First-principles data

According to HSE06, the V_Y–N_O center in cubic yttrium sesquioxide (space group Ia-3, cubic) (charge +1, spin 1/2, on the Y site with 6 O at a mean 2.28 Å, about C1 symmetry, nucleus: Y with 6 O at 2.21 to 2.43 Å and 1 N at 2.87 Å, 2.87 Å from the atom with the most spin) (remark: the isotropic part lacks core polarization) has an isotropic hyperfine constant a of yttrium-89 of 3.99 MHz and an A_dip(⁸⁹Y) (A∥ = A_iso + 2A_dip) of -0.43 MHz.

At the HSE06 ΔSCF on r²SCAN geometries level, an In atom (neighbours O at 2.09, 2.17, 2.19 and 2.22 Å; H at 1.74 Å; nearest metal In at 3.27 Å; 1.74 Å from the defect) at interstitial H (charge -1; as H on metal; nearest metals In at 1.7 Å, In at 2.0 Å, In at 3.1 Å, In at 3.5 Å and Ga at 3.7 Å) in amorphous oxide with a metal composition of In:Ga:Zn = 10:1:1 (remark: not checked against measurements; a learned potential made the glass; usually not the lowest form at this charge; without the cell's charged background, about 0.2 eV higher per unit of positive charge) shows an In 3d XPS binding energy shift vs. the mean over In atoms in the defect-free film of -0.06 eV.

At the rev-vdW-DF2 level, a substitutional Ir atom in the top layer of Ru(10-10) shows a vertical offset of Ir above the highest atoms of the clean substrate of 0.00 Å, an off-center displacement of Ir of 0.00 Å, a r(Ir–nearest Ru) of 2.63 Å, a Bader charge on Ir of -0.38 e and a Δr_max (host atoms) of 0.02 Å.

According to r²SCAN+rVV10, HfS2 (hafnium(IV) sulfide) (space group P-3m1, trigonal) (1T polytype, uniaxial tension along [2-1-10], all other stress components relaxed) (remark: past the first instability in r2SCAN+rVV10) has a ΔV/V0 at 25.6% tensile strain of 1.9 %.

At the HSE06 level, the P_Ge–Al_Ge center in hexagonal germanium(IV) oxide (most stable geometry for each charge state) (remark: its two charges lie on unlike sites or axes; not checked against measurements) shows a (+1/0) thermodynamic transition level above the valence band edge of 0.83 eV, a pressure derivative of the (+1/0) level position above the valence-band maximum of 16 meV/GPa and a pressure coefficient of the depth of the (+1/0) charge transition level below the conduction band edge of 40 meV/GPa.

At the PBE0-D3(BJ)//ωB97X-D3(BJ) level, the gas-phase ligand exchange Ir(hfac)(CO)2 + BH3 → IrH(CO)2 + BH2OC(CF3)(CHC(CF3)(O)) (hfac: hexafluoroacetylacetonate) (remark: not checked against measurements) shows a H(TS) − ΣH(isolated starting reactants) at 298 K for step 2 of 2 on the singlet path of -44.5 kJ/mol.

At the r²SCAN on HSE06 geometries level, the P_N–Cd_Ga center in wurtzite gallium mononitride (charge 0, spin 1/2, about Cs symmetry, nucleus: N with 4 Ga at 1.94 to 1.96 Å, 3.17 Å from the atom with the most spin, mean of 2 alike) shows a ¹⁴N nuclear quadrupole coupling constant of 0.41 MHz and a Voronoi spin population of the atom of 0.051 electrons.

According to ωB97M-V//ωB97X-D3(BJ), the post-reaction complex for the gas-phase ligand metathesis AlH(CH3)2 + SnCl4 → AlH(CH3)Cl + Sn(CH3)Cl3 (total electron spin 0) (remark: not checked against measurements) has a ΔH(298 K) relative to separated reactants of -154.6 kJ/mol.

According to r2SCAN, an O atom (bonded to 3 In and 1 Zn at 2.09 to 2.24 Å) in amorphous In-Ga-Zn oxide (In:Ga:Zn = 2:3:1) (defect-free, quenched sample 7) (remark: such values missed their lab check; a learned potential made the glass) has a NQCC C_Q for ¹⁷O of -3.89 MHz and an electric-field-gradient (EFG) asymmetry η of 0.35.

According to DD-r²SCAN, the Zr_Si–N_O center in α-quartz silicon(IV) oxide (most stable geometry for each charge state) (remark: not checked against measurements) has a (+2/+1) thermodynamic transition level above the valence band edge of 3.25 eV.

At the r²SCAN+rVV10//rev-vdW-DF2 level, the ligand-loss step Al(dmap)(CH3)2* → Al(CH3)2* + dmap* on the Al-terminated (10-11) facet of Ni2Al3 (dmap: 1-dimethylamino-2-propoxide) (remark: the same calculation in rev-vdW-DF2 missed its lab check; the barrier may be too low, as DFT didn't follow the whole path; DFT didn't follow the whole path) shows a forward barrier Ea,fwd, referenced to the adsorbed reactant of 0.46 eV and a transition-state energy relative to the gas-phase reactant of -1.18 eV.

According to r2SCAN, Nb at an Ru site in a-Ru50Zr50 (avg. over sites) (remark: not checked against measurements; a learned potential made the glass) has a substitution energy relative to bulk Nb and bulk Ru of 1.09 eV.

At the r2SCAN level, interstitial fluorine (F_i) diffusion in Zr (zirconium) (space group P63/mmc, hexagonal) (remark: not checked against measurements) shows a migration energy for three-dimensional diffusion excluding zero-point energy of 1.33 eV and a migration energy for three-dimensional diffusion including zero-point energy of 1.32 eV.

At the r2SCAN level, substitutional Ru on the Sc sublattice at the Al3Sc(111)/N-terminated wurtzite AlN(000-1) coincidence interface (on the highest-compression Sc site, 1 solute per 1.16 nm², 4:13 surface-cell ratio, 13.9° in-plane rotation, AlN under 3.2% and 3.2% strain) (remark: not checked against measurements; an idealized interface, with no sites tried inside the AlN) shows an energy of the segregated solute minus that of the solute on a substitutional site in bulk Al3Sc of -0.56 eV.

According to r2SCAN, the Pt_Si–In_Si center in elemental silicon-I (most stable geometry for each charge state) (remark: the spin is unsure) has a (0/-1) thermodynamic transition level above the valence band edge of 0.58 eV, a pressure derivative of the (0/-1) level position above the valence-band maximum of -5 meV/GPa and a pressure coefficient of the depth of the (0/-1) charge transition level below the conduction band edge of -12 meV/GPa.

At the r²SCAN ΔSCF on r²SCAN+rVV10 geometries level, a C atom (in C6H16HfN2; bonded to 2 H, N and C; one of 2 alike) of the adsorbed product of the step O-H* + O-Hf(NEtMe)3* → (O)2Hf(NEtMe)2* + HNEtMe (earlier: Hf(NEtMe)4 binds at O-H and loses NEtMe as HNEtMe) on hydroxyl-covered monoclinic ZrO2(001) with a bridging OH density of 7.5 × 10¹⁴ cm⁻² (areal coverage of 0.93 per square nanometer) (remark: its lab check passed, but had no case like this; the product may have lower forms) shows an EB(C 1s) (adsorbate-free surface E_vac = 0, calibrated to one experimental line) of 290.33 eV.

According to r2SCAN, amorphous indium gallium oxide (3:1 In:Ga) with one O replaced by F (+1 charge state, F as fluoride coordinated to three In atoms at 2.20, 2.23 and 2.34 Å) (remark: a learned potential made the glass) has a highest harmonic vibrational frequency of the defect atoms (host fixed) of 380 cm^-1 and a Bader charge q_Bader of that F of -0.80 e.

According to r²SCAN on HSE06 geometries, the F_O–Al_Ti center in rutile (titanium(IV) oxide) (charge +1, spin 1/2, about C1 symmetry, nucleus: O with 2 Ti at 1.90 to 1.99 Å and 1 Al at 1.92 Å, 2.67 Å from the atom with the most spin) has a Voronoi spin population of the atom of 0.032 electrons.

According to r²SCAN-D4//ωB97X-D3(BJ), the gas-phase dissociative ionization e⁻ + CoCp(py) → CoCp⁺ + pyridine + 2 e⁻ (py: pyridine) (remark: not checked against measurements) has a thermochemical threshold Eth(0 K) of 8.54 eV.

According to r²SCAN+rVV10//rev-vdW-DF2, the reaction AlH2(Cp)* → AlH(Cp)* + H* on Al/Cu-terminated η2-CuAl(001) (axes b < c < a) (remark: the same calculation in rev-vdW-DF2 missed its lab check; no saddle was found on the path; the top lies below the separated reactants or products) has a barrier along the proposed path, relative to the adsorbed reactant of 0.40 eV and a maximum energy along the proposed reaction path, relative to the gas-phase reactant of -1.99 eV.

According to r²SCAN+rVV10 on rev-vdW-DF2 geometries, an ordered monolayer of the sulfonic acid C6H6O3S (R-SO3H → RSO3* + ½ H2, R = phenyl) on clean Ta(110) single-crystal surface (2-molecule cell, 5.21 molecules/nm²) (remark: not checked against measurements) has a surface work function prior to functionalisation of 5.02 eV.

At the r²SCAN ΔSCF on r²SCAN+rVV10 geometries level, a C atom (in a molecule with no bond to the surface; bonded to 3 H and Si; one of 3 alike) of intact adsorbed SiMe3(NMe2) on non-crystalline InGaZnO4 carrying 6.9 OH per nm² of surface (areal coverage of 0.86 per square nanometer) (remark: not checked against measurements; one small patch, and a learned potential made the glass; the surface is metastable, as it has a lower form) shows a C 1s core-electron binding-energy shift excluding final-state relaxation, relative to C coordinated by 3 H and Si in gas-phase SiMe₃(NMe₂) of 0.16 eV.

At the r²SCAN on HSE06 geometries level, the Ir_i defect in alpha-aluminum(III) oxide (charge -2, spin 1/2, about C1 symmetry, nucleus: Al with 6 O at 1.84 to 1.99 Å, 4.37 Å from the atom with the most spin) (remark: a lower, rearranged state exists) shows a quadrupole coupling constant CQ(²⁷Al) of -4.62 MHz and a Voronoi spin population of the atom of 0.012 electrons.

At the r²SCAN-D4/SMD//B3LYP-D4 with no outer waters and a literature proton hydration energy level, the reaction [Ba(C6H4O2)(H2O)6] + H2O ⇌ [Ba(C6H4O2)(OH)(H2O)6]⁻ + H⁺ in aqueous solution (ligand, in any protonation state: catecholate) (remark: the same calculation in ωB97M-V/SMD missed its lab check; the method's mean absolute error on like measurements is 4.0 log units) shows a −log Ka at 25 °C of 16.4.

According to r²SCAN ΔSCF on r²SCAN+rVV10 geometries, an O atom (bonded to Mo, and to Zn of the surface; one of 2 alike) of intact adsorbed MoO2Cl2 on fluorinated wurtzite ZnO(10-10), with 11.9 F per nm² (coverage 0.75 per nm²) (remark: its lab check passed, but had no case like this; the surface is metastable, as it has a lower form; partly dissociated, with a bond stretched by over 18%; at best metastable, as a reacted form is lower; a bond of the surface opens) has an EB(O 1s) (adsorbate-free surface E_vac = 0, calibrated to one experimental line) of 537.56 eV, a ΔEB(O 1s) relative to the substrate line of 0.38 eV, an O 1s initial-state shift vs. the substrate line of 0.51 eV and a final-state term of ΔEB(O 1s) relative to the substrate peak of -0.13 eV.

At the r²SCAN+rVV10 level, a Pbcn Hf0.5Zr0.5O2 (010) slab in vacuum (6 cation layers) (indices based on a 4.9 × 5.7 × 5.2 Å unit cell, layered Hf/Zr ordering, 1 adsorbed H2O per face, 26 Å² surface cell) (remark: not checked against measurements; it may have no barrier to the lower form; sensitive to the arrangement of H; only metastable) shows a mean d(cation–H2O) for H2O bonded to 1 cation on the face with lower E_vac of 2.26 Å and a mean q_Bader of H2O bound to 1 cation (face with lower E_vac) of 0.01 e.

At the HSE06 on r²SCAN geometries level, a Ga atom (bonded to 4 O; 2.52 Å from the defect) at interstitial H (charge +1; as a hydroxyl; nearest metals Ga at 2.5 Å, Ga at 2.6 Å, Ga at 2.8 Å, Ga at 2.9 Å and In at 3.1 Å) in amorphous indium-gallium oxide (1:2 In:Ga) (remark: such values missed their lab check; a learned potential made the glass; includes a lasting rearrangement of the glass) shows a quadrupole interaction constant C_Q of the ⁷¹Ga nucleus of -16.6 MHz.

At the r2SCAN level, an O atom (bonded to 1 Ga and 3 Zn; 3.46 Å from the defect) at an O vacancy with one H 2.5 Å away (charge -1; as H on metal; the missing O was bonded to 2 Ga and 2 Zn; the metals nearest to the vacant site are Zn at 1.6 Å, Ga at 2.1 Å, Ga at 2.2 Å, Zn at 2.4 Å and Ga at 3.6 Å) in amorphous gallium-zinc oxide (2:1 Ga:Zn) (remark: not checked against measurements; a learned potential made the glass; metals trap two of the electrons; without the cell's charged background, about 0.2 eV higher per unit of positive charge; with the core hole its sign may differ) shows an initial-state chemical shift of the O 1s binding energy from its mean in the defect-free film of -0.33 eV and a ΔEB(O 1s, initial state) with respect to the same site in the defect-free cell of -0.45 eV.

According to r2SCAN, an O atom (bonded to 1 Ga and 3 Zn at 1.92 to 2.06 Å) in amorphous gallium-zinc oxide (1:2 Ga:Zn) (quenched structure 3, no defects) (remark: such values missed their lab check; a learned potential made the glass) has a NQCC C_Q for ¹⁷O of -1.99 MHz and an electric-field-gradient (EFG) asymmetry η of 0.29.

At the optB88-vdW on rev-vdW-DF2 geometries level, an ordered monolayer of the amine C6H7N (R-NH2 → RNH2*, R = phenyl) on bare CoSi2(111), ending in a Si-Co-Si trilayer (2-molecule cell, 3.28 molecules/nm²) (remark: not checked against measurements; noisy by about 0.05 eV) shows a surface work function prior to functionalisation of 5.31 eV.

According to r²SCAN+rVV10, HfO2:(La,Nb) in the polar Pca2₁ phase, on 6.25% and 6.25% of cation sites respectively ((001) film, biaxial strain ε = +2%, one Hf28La2Nb2O64 quasirandom cell, lowest-lying unconstrained +P to −P path found, 32 f.u.) (remark: not checked against measurements; the path passes a structure below both polar states) has a barrier height for polarization switching of 8.8 meV per formula unit.

At the HSE06 level, the Sb_Se defect in Ge4Se3S (space group P-1, triclinic) (ordered alloy, Wyckoff position 2i, coordinated by 3 Ge at an average distance of 2.57 Å) (remark: a further charge may be stable; not checked against measurements) shows a max. stable charge state q of 0.00 e and a minimum stable charge q_min of -1 e.